DFT results

NiVP2O8 in P21/m by PBE+U → unit-cell parameter a 4.849 angstrom, b-axis length 5.874 angstrom, c-axis length 9.841 angstrom, conventional-cell β 91.40 °
Pt10GaAlP2 in Pmmm by PBEsol → unit-cell parameter a 3.898 angstrom, b-axis length 6.822 angstrom, c-axis length 7.802 angstrom, crystallographic density Dx 16.89 g/cm3, ⟨dNN⟩ 2.516 angstrom, min. P–1NN distance 2.424 angstrom